First-principles data

[r2SCAN+rVV10] GeS2 (amorphous), reaction Ge-S + H2 → Ge-H + H-S of one molecule with one Ge-S bond, at a typical Ge–S–Ge linkage of 82°, breaking bond 2.26 Å, target Ge bonded to 4 S, leaving S to 2 Ge (remark: not checked against measurements; a learned potential made the glass): energy of the unreacted molecule adjacent to the bond vs. the isolated molecule and guest-free glass = 0.22 eV
[r2SCAN on r2SCAN+rVV10 geometries] amorphous organosilicate dielectric (SiCOH) averaging 0.33 methyl groups per silicon atom (simulated as Si30C10O55H30), reaction Si-O + HBr → Si-Br + H-O of one molecule with one Si-O bond, at a typical Si–O–Si linkage of 144°, breaking bond 1.63 Å, target Si bonded to 3 O and 1 C, leaving O to 2 Si (remark: not checked against measurements; the glass is a bond-switching model): energy of the unreacted molecule adjacent to the bond vs. the isolated molecule and guest-free glass = 0.32 eV
[rev-vdW-DF2 on r2SCAN+rVV10 geometries] SrTiO3 (amorphous), reaction Ti-O + H2 → Ti-H + H-O of one molecule with one Ti-O bond, for one 1.99 Å bond taken as typical, with O (coordinated to 2 Ti and 2 Sr, at 86°, 97° and 101° to the bond) displaced from the attacked Ti (5-fold coordinated by O) (remark: not checked against measurements; a learned potential made the glass; the search is unsure in glasses with a metal): energy of the unreacted molecule adjacent to the bond vs. the isolated molecule and guest-free glass = 0.58 eV
[PBE0-D3(BJ) on r2SCAN+rVV10 geometries] GeSe2 (amorphous), reaction Ge-Se + NH3 → Ge-NH2 + H-Se of one molecule with one Ge-Se bond, for one 2.4 Å Ge–Se bond chosen for its low-energy transition state, attacked Ge coordinated by 4 Se, leaving Se by 2 Ge, Ge–Se–Ge angle 79° (remark: not checked against measurements; a learned potential made the glass): energy of the unreacted molecule adjacent to the bond vs. the isolated molecule and guest-free glass = -0.48 eV
[PBE0-D3(BJ) on r2SCAN+rVV10 geometries] HfAl2O5 (amorphous), reaction Hf-O + H2 → Hf-H + H-O of one molecule with one Hf-O bond, at one 2.07 Å Hf–O bond chosen for a low-energy product, with the attacked Hf bonded to 7 O and the leaving O bonded to 2 Al and 1 Hf at 103° and 104° to the bond (remark: not checked against measurements; a learned potential made the glass; the search is unsure in glasses with a metal): energy of the unreacted molecule adjacent to the bond vs. the isolated molecule and guest-free glass = 0.44 eV
[r2SCAN on r2SCAN+rVV10 geometries] La2Si2O7 (amorphous), reaction Si-O + H2 → Si-H + H-O of one molecule with one Si-O bond, at one typical 1.61 Å bond of the attacked SiO4 unit, leaving O shared by 1 Si and 2 La, its other bonds at 100° and 143° to this one (remark: not checked against measurements; a learned potential made the glass; the search is unsure in glasses with a metal): energy of the unreacted molecule adjacent to the bond vs. the isolated molecule and guest-free glass = 0.82 eV
[r2SCAN on r2SCAN+rVV10 geometries] amorphous TiSi2O6, reaction Ti-O + NH3 → Ti-NH2 + H-O of one molecule with one Ti-O bond, at one 2.18 Å bond picked for a low product, with the attacked Ti bonded to 6 O, and the leaving O to 3 Ti at angles of 92° and 98° to the bond (remark: not checked against measurements; a learned potential made the glass; other bonds change too; the search is unsure in glasses with a metal): energy of the unreacted molecule adjacent to the bond vs. the isolated molecule and guest-free glass = -0.75 eV
[rev-vdW-DF2 on r2SCAN+rVV10 geometries] InGaZnO4 (amorphous), reaction Ga-O + CH3OH → Ga-OCH3 + H-O of one molecule with one Ga-O bond, at one 1.84 Å bond selected for low product energy, attacked Ga coordinated by 4 O, leaving O by 2 Ga and 1 Zn, its other bonds at 111° and 123° to the breaking bond (remark: not checked against measurements; a learned potential made the glass; other bonds change too; the search is unsure in glasses with a metal): energy of the unreacted molecule adjacent to the bond vs. the isolated molecule and guest-free glass = 0.78 eV
[PBE0-D3(BJ) on r2SCAN+rVV10 geometries] SnO2 (amorphous), reaction Sn-O + H2 → Sn-H + H-O of one molecule with one Sn-O bond, attack on the Sn of an SnO5 unit at one 2.05 Å bond chosen for a low saddle point, leaving O shared by 3 Sn at 102° and 131° to that bond (remark: not checked against measurements; a learned potential made the glass; other bonds change too; the search is unsure in glasses with a metal): energy of the unreacted molecule adjacent to the bond vs. the isolated molecule and guest-free glass = 0.15 eV
[rev-vdW-DF2 on r2SCAN+rVV10 geometries] GeO2 (amorphous), reaction Ge-O + HCl → Ge-Cl + H-O of one molecule with one Ge-O bond, at a typical Ge–O–Ge linkage of 126°, breaking bond 1.75 Å, target Ge bonded to 4 O, leaving O to 2 Ge (remark: not checked against measurements; a learned potential made the glass): energy of the unreacted molecule adjacent to the bond vs. the isolated molecule and guest-free glass = -0.25 eV
[r2SCAN on r2SCAN+rVV10 geometries] hybrid organosilica glass (SiCOH) with CH2 substituted for one in four bridging oxygens (simulation cell Si32C16O48H32), reaction Si-O + CH3OH → Si-OCH3 + H-O of one molecule with one Si-O bond, at a typical Si–O–Si linkage of 128°, breaking bond 1.62 Å, target Si bonded to 4 O, leaving O to 2 Si (remark: not checked against measurements; the glass is a bond-switching model): energy of the unreacted molecule adjacent to the bond vs. the isolated molecule and guest-free glass = -0.24 eV
[PBE0-D3(BJ) on r2SCAN+rVV10 geometries] hydrogenated amorphous silicon carbide (SiC:H) with 42% H (modelled as Si40C44H60), reaction Si-Si + H2S → Si-SH + H-Si of one molecule with one Si-Si bond, at one 2.47 Å bond picked as typical, with the attacked Si bonded to 3 C and 1 Si, and the leaving Si to 3 C and 1 Si at angles of 101°, 110° and 119° to the bond (remark: not checked against measurements; the glass is a bond-switching model): energy of the unreacted molecule adjacent to the bond vs. the isolated molecule and guest-free glass = 1.77 eV
[rev-vdW-DF2 on r2SCAN+rVV10 geometries] amorphous SiO2 with one OH group to six Si (modelled as Si36O75H6), reaction Si-OH + CH3OH → Si-OCH3 + H2O of one molecule with one Si-OH bond, at one 1.61 Å bond picked for a low transition state, with the attacked Si bonded to 4 O, and the leaving O to 1 H and 1 Si at an angle of 120° to the bond (remark: not checked against measurements; the glass is a bond-switching model): energy of the unreacted molecule adjacent to the bond vs. the isolated molecule and guest-free glass = -0.46 eV
[r2SCAN+rVV10] SiO2 in a low-density amorphous state, reaction Si-O + H2 → Si-H + H-O of one molecule with one Si-O bond, at a typical Si–O–Si linkage of 125°, breaking bond 1.61 Å, target Si bonded to 4 O, leaving O to 2 Si (remark: not checked against measurements; the glass is a bond-switching model): energy of the unreacted molecule adjacent to the bond vs. the isolated molecule and guest-free glass = -0.06 eV
[r2SCAN+rVV10] Hf2Si2O5N2 (amorphous), reaction Hf-N + HCl → Hf-Cl + H-N of one molecule with one Hf-N bond, single site selected for low ETS, d(Hf–N) = 2.12 Å, attacked Hf bonded to 3 O + 2 N, leaving N to 1 Si + 2 Hf at θ = 99°, 135° from this bond (remark: not checked against measurements; a learned potential made the glass; the search is unsure in glasses with a metal): energy of the unreacted molecule adjacent to the bond vs. the isolated molecule and guest-free glass = 0.25 eV
[r2SCAN+rVV10] a-C:H with a hydrogen content of 36 at.% (simulation cell C96H54), reaction C=C + HBr → C(Br)-CH of one molecule with one C=C bond, at one 1.34 Å bond picked as typical, with the attacked C bonded to 1 H and 2 C, and the double bond's other C to 3 C at angles of 113° and 127° to the bond (remark: not checked against measurements; the glass is a bond-switching model): energy of the unreacted molecule adjacent to the bond vs. the isolated molecule and guest-free glass = -0.11 eV
[rev-vdW-DF2 on r2SCAN+rVV10 geometries] a-SiOₓ (x = 1.5, Si44O66 model), reaction Si-O + NH3 → Si-NH2 + H-O of one molecule with one Si-O bond, single representative bond, d(Si–O) = 1.62 Å, ∠Si–O–Si = 150°, attacked Si bonded to 3 O + 1 Si, leaving O to 2 Si (remark: not checked against measurements; the glass is a bond-switching model): energy of the unreacted molecule adjacent to the bond vs. the isolated molecule and guest-free glass = -0.45 eV
[rev-vdW-DF2 on r2SCAN+rVV10 geometries] Si40O40N18C10H14 model of amorphous SiOCN with 11 at.% hydrogen, reaction Si-C + HCl → Si-Cl + H-C of one molecule with one Si-C bond, Si–C 2.02 Å, one bond taken as typical, target Si linked to 2 O and 2 C, outgoing C linked to 4 Si at 100°/110°/122° to the bond (remark: not checked against measurements; the glass is a bond-switching model): energy of the unreacted molecule adjacent to the bond vs. the isolated molecule and guest-free glass = -0.34 eV
[rev-vdW-DF2 on r2SCAN+rVV10 geometries] Nb2O5 (amorphous), reaction Nb-O + CH3OH → Nb-OCH3 + H-O of one molecule with one Nb-O bond, at a typical Nb–O–Nb linkage of 110°, breaking bond 2.05 Å, target Nb bonded to 7 O, leaving O to 2 Nb (remark: not checked against measurements; a learned potential made the glass; other bonds change too; the search is unsure in glasses with a metal): energy of the unreacted molecule adjacent to the bond vs. the isolated molecule and guest-free glass = -0.40 eV
[r2SCAN on r2SCAN+rVV10 geometries] Y2O3 (amorphous), reaction Y-O + NH3 → Y-NH2 + H-O of one molecule with one Y-O bond, attack on the Y of an YO6 unit at one 2.19 Å bond chosen for a low saddle point, leaving O shared by 3 Y at 113° and 124° to that bond (remark: not checked against measurements; a learned potential made the glass; other bonds change too; the search is unsure in glasses with a metal; includes a lasting rearrangement of the glass): energy of the unreacted molecule adjacent to the bond vs. the isolated molecule and guest-free glass = -0.08 eV
[rev-vdW-DF2 on r2SCAN+rVV10 geometries] ZrO2 (amorphous), reaction Zr-O + HBr → Zr-Br + H-O of one molecule with one Zr-O bond, a single typical 2.18 Å bond between the attacked Zr (bound to 7 O) and the leaving O (bound to 3 Zr, angles to the bond 102° and 103°) (remark: not checked against measurements; a learned potential made the glass; other bonds change too; the search is unsure in glasses with a metal): energy of the unreacted molecule adjacent to the bond vs. the isolated molecule and guest-free glass = 4.01 eV
[rev-vdW-DF2 on r2SCAN+rVV10 geometries] B- and P-doped silica glass with B:P:Si = 3:2:14 (simulated as Si28B6P4O75), reaction P=O + H2 → P(H)-OH of one molecule with one P=O bond, at one 1.46 Å bond picked as typical, with the attacked P bonded to 4 O, and the double bond's O to 1 P (remark: not checked against measurements; the glass is a bond-switching model): energy of the unreacted molecule adjacent to the bond vs. the isolated molecule and guest-free glass = -0.07 eV
[r2SCAN+rVV10] In2O3 (amorphous), reaction In-O + H2 → In-H + H-O of one molecule with one In-O bond, one typical reaction site, bond length 2.11 Å, first shell of the attacked In: 5 O, of the leaving O: 4 In at 99°, 117° and 126° to the bond (remark: not checked against measurements; a learned potential made the glass; other bonds change too; the search is unsure in glasses with a metal): energy of the unreacted molecule adjacent to the bond vs. the isolated molecule and guest-free glass = 1.36 eV
[r2SCAN on r2SCAN+rVV10 geometries] WO3 (amorphous), reaction W-O + H2S → W-SH + H-O of one molecule with one W-O bond, at one 1.7 Å bond picked for a low transition state, with the attacked W bonded to 4 O, and the leaving O to 1 W (remark: not checked against measurements; a learned potential made the glass; other bonds change too; its cells are open ones, with large voids; the search is unsure in glasses with a metal): energy of the unreacted molecule adjacent to the bond vs. the isolated molecule and guest-free glass = -0.57 eV
[PBE0-D3(BJ) on r2SCAN+rVV10 geometries] MgSiO3 (amorphous), reaction Si-O + H2 → Si-H + H-O of one molecule with one Si-O bond, at one typical 1.73 Å bond of the attacked SiO4 unit, leaving O shared by 2 Si and 1 Mg, its other bonds at 94° and 158° to this one (remark: not checked against measurements; a learned potential made the glass; the search is unsure in glasses with a metal): energy of the unreacted molecule adjacent to the bond vs. the isolated molecule and guest-free glass = 0.94 eV
[PBE0-D3(BJ) on r2SCAN+rVV10 geometries] BSG (Si30B8O72, B:Si = 4:15), reaction Si-O + NH3 → Si-NH2 + H-O of one molecule with one Si-O bond, at a typical Si–O–Si linkage of 148°, breaking bond 1.61 Å, target Si bonded to 4 O, leaving O to 2 Si (remark: not checked against measurements; the glass is a bond-switching model): energy of the unreacted molecule adjacent to the bond vs. the isolated molecule and guest-free glass = -0.42 eV
[r2SCAN on r2SCAN+rVV10 geometries] Y2Si2O7 (amorphous), reaction Y-O + NH3 → Y-NH2 + H-O of one molecule with one Y-O bond, one scissile bond of 2.39 Å picked for a low-energy TS, attacked Y centre bearing 8 O, departing O bearing 1 Si and 2 Y at 92° and 112° to the scissile bond (remark: not checked against measurements; a learned potential made the glass; other bonds change too; the search is unsure in glasses with a metal): energy of the unreacted molecule adjacent to the bond vs. the isolated molecule and guest-free glass = -0.05 eV
[PBE0-D3(BJ) on r2SCAN+rVV10 geometries] Na2Si2O5 (amorphous), reaction Na-O + NH3 → Na-NH2 + H-O of one molecule with one Na-O bond, at one typical 2.33 Å bond of the attacked NaO5 unit, leaving-group O attached to 1 Si and 3 Na, its other bonds at 94°, 101° and 113° to this one (remark: not checked against measurements; a learned potential made the glass; other bonds change too; the search is unsure in glasses with a metal): energy of the unreacted molecule adjacent to the bond vs. the isolated molecule and guest-free glass = -0.37 eV
[r2SCAN+rVV10] GeSe (amorphous), reaction Ge-Ge + H2S → Ge-SH + H-Ge of one molecule with one Ge-Ge bond, at one 2.59 Å Ge–Ge bond selected for a low-lying TS, attacked centre linked to 3 Se and 1 Ge, leaving centre to 2 Se and 2 Ge with its back bonds at 95°, 100° and 168° to that bond (remark: not checked against measurements; a learned potential made the glass): energy of the unreacted molecule adjacent to the bond vs. the isolated molecule and guest-free glass = 0.09 eV
[r2SCAN on r2SCAN+rVV10 geometries] Si-rich hydrogenated amorphous silicon nitride (a-SiN:H, 13 at.% H, Si52N56H16 supercell), reaction Si-H + HBr → Si-Br + H2 of one molecule with one Si-H bond, at one 1.5 Å bond picked for a low transition state and for a low product, with the attacked Si bonded to 1 H, 2 N and 1 Si, and the leaving H to 1 Si (remark: not checked against measurements; the glass is a bond-switching model): energy of the unreacted molecule adjacent to the bond vs. the isolated molecule and guest-free glass = 0.03 eV